PBE0-D3(BJ)/SMD//B3LYP-D4 predicts that Ti–N bond breaking by HF2⁻(aq) in the Ti(OH)3-NHTi(OH)3 cluster model of an oxidized Ti nitride surface (3 additional explicit H₂O, etchant at 1 mol L⁻¹, path starting with binding of the new group at the metal center) (remark: this method missed its lab check; the metal has fewer neighbors than in many solids, so may react far more easily than its film; the metal may hold too few waters; ωB97M-V's barriers on metals are below measured ones; forms with a further bridge, which can be much lower, were left out) has a Gibbs energy of activation at 25 °C taken as the largest increase from the reactants or any preceding minimum of 32.0 kJ/mol and a log10 of the Eyring rate constant per bond (s⁻¹) at 25 °C and 1 M etchant of 7.2.
ωB97M-V/SMD//B3LYP-D4 gives hydrolysis of the Ge–Sn bond in the GeSn cluster model Ge(OH)3-SnH3 by H2O in aqueous solution (pure water, 3 explicit water molecules added, via the associative pathway) (remark: this method missed its lab check) a Gibbs energy of activation at 25 °C taken as the largest increase from the reactants or any preceding minimum of 136.9 kJ/mol and a decadic logarithm of the Eyring–Polanyi rate per bond in s⁻¹ at 25 °C in neat water of -11.2.
ωB97M-V/SMD//B3LYP-D4 gives the aqueous cleavage of the Si-O bond of Si(OSiH3)2(NH2)-OSiH3 (a cluster model of silicon oxynitride) by OH⁻ (3 further explicit waters, etchant at 1 mol/L, associative path) (remark: this method missed its lab check) a Gibbs energy of activation at 25 °C taken as the largest increase from the reactants or any preceding minimum of 44.8 kJ/mol, a log10 of the Eyring rate constant per bond (s⁻¹) at 25 °C and 1 M etchant of 4.9 and a log k_2 (Eyring, per bond, k_2 in M⁻¹ s⁻¹, 25 °C, infinite dilution) of 4.9.
ωB97M-V/SMD//B3LYP-D4 predicts that Si–N bond cleavage in the silicon nitride cluster model Si(NH2)3-NH2 by HF with HCl in aqueous solution (reactants plus 3 explicit H2O, preformed etchant complex conc. 1 M, associative mechanism, alt. to lowest path found) (remark: this method missed its lab check; ωB97M-V's Si-N barriers are far below those from measured etch rates) has a Gibbs energy of activation at 25 °C taken as the largest increase from the reactants or any preceding minimum of 41.3 kJ/mol.